When Au2InSnBiSb in P-4m2 is calculated with optB88-vdW (remark: doubtful: it includes the strain energy of another functional's geometry), the energy of mixing from Au2InSn2Sb and Au2InBi2Sb in the P-4m2 structure is -1.324 meV/atom.